CuAg2Mg (110) in Fm-3m, slab thickness = 11.1 Å by HSE06 -> DOS within ~0.2 eV of E_F 0.273 states/eV per atom
Ga2Y4O (100) in I4/mmm, slab thickness = 9.0 Å by BEEF-vdW -> DOS within ~0.2 eV of E_F 0.715 states/eV per atom
K2FrH3 in P-3m1 by PBEsol (remark: doubtful) -> effective mass of electrons 0.41 mₑ
YbVO4 in I41/amd, (110) surface, 7.4 Å film by PBEsol -> DOS within ~0.2 eV of E_F 1.558 states/eV per atom, spin polarization ratio near the Fermi energy -99.44 %, largest local spin magnetic moment μ_spin 0.821 μB
Sc2As in P-62m, neutral interstitial C, 27-atom supercell by r²SCAN -> maximum host-atom displacement Δr_max 0.700 Å
Sn4Pt3 in C2/m by HISS -> DOS within ~0.2 eV of E_F 0.240 states/eV per atom
VW2TaS8 in P3m1, neutral V interstitial, 36-atom cell, from the pure elements by MS-B86bl (remark: doubtful: it includes the strain energy of another functional's geometry) -> defect formation energy 2.11 eV
Ag3PdBa2Sb4 in P-4m2, neutral Ba-site vacancy, 30-atom supercell by r²SCAN -> DOS within ~0.4 eV of E_F 0.442 states/eV per atom
Rh7Co in Fm-3m, Ir substituting for Rh (next to 12 Rh), 1 in 28 by LDA (remark: not the ground state) -> DOS within ~0.4 eV of E_F 1.452 states/eV per atom, spin polarization ratio near the Fermi energy 1.65 %, total spin magnetic moment of the cell 9.996 μB, largest local spin magnetic moment μ_spin 1.571 μB
WNb5CN5 in Cm, neutral N-site vacancy (site 2 of 5), 36-atom supercell by r²SCAN -> DOS within ~0.4 eV of E_F 0.240 states/eV per atom
Cu5S4 in I-42m, neutral Cu-site vacancy (site 1 of 3), 36-atom supercell by PBEsol -> DOS within ~0.4 eV of E_F 0.676 states/eV per atom
PdRbF6 (11-20) in R-3m, slab thickness = 7.7 Å by HSE03 (remark: doubtful: it includes the strain energy of another functional's geometry) -> E_surf 0.04 J m⁻²
IrPdGe2 in Pmn21, (100) surface, 7.3 Å film by LDA -> electron work function 4.91 eV
ScZr2InN in P4/mmm, neutral Sc vacancy, 30-atom cell by r²SCAN -> mean outward NN displacement Δr around the defect 0.052 Å, maximum host-atom displacement Δr_max 0.166 Å
Hg3Zn2Te5 in R3m by SevenNet-0+D3(BJ) (machine-learned potential) -> lowest zone-center optical phonon frequency (negative if imaginary) 14.46 cm⁻¹
Ag5Te2Se in C2/c by PET-OMAD-S (machine-learned potential) -> formation energy per atom 0.05 eV atom⁻¹
CaCs2ClI3 (010) in Immm, slab thickness = 9.1 Å by r2SCAN+D3(BJ) -> calculated direct band gap 4.238 eV
NbMo2TiS8 in Imm2 by r²SCAN -> DOS within ~0.4 eV of E_F 0.192 states/eV per atom, spin polarization ratio near the Fermi energy 29.71 %, largest local spin magnetic moment μ_spin 0.407 μB
corundum-type V2O3, Mg substitutional on vanadium, Mg doping level: 6.25% by rVV10 -> DOS within ~0.4 eV of E_F 0.723 states/eV per atom, spin polarization ratio near the Fermi energy 45.52 %, total spin magnetic moment of the cell 19.79 μB, largest local spin magnetic moment μ_spin 1.506 μB
Mg2BaTe3 in Immm by mBEEF -> calculated energy band gap 1.50 eV
CuCoLa2C in P4/mmm, neutral Co-site vacancy, 30-atom supercell by SOGGA11 -> DOS within ~0.4 eV of E_F 0.704 states/eV per atom
GaAlN2 in Cm, (010) surface, 7.9 Å film by r²SCAN -> mean nearest-neighbour distance 1.856 Å, distance between the top and bottom atomic planes of the slab 6.370 Å, closest atom–atom distance 1.781 Å
Ga5SbAs2Se3 in Pmm2 by PET-OMAD-S (machine-learned potential) -> formation energy per atom -0.37 eV atom⁻¹
GaInMgO4 in Imma, neutral In-site vacancy, 28-atom supercell by PBEsol+SOC -> total spin magnetic moment of the cell 2.999 μB, largest local spin magnetic moment μ_spin 0.523 μB, largest orbital moment magnitude on any atom 0.003 μB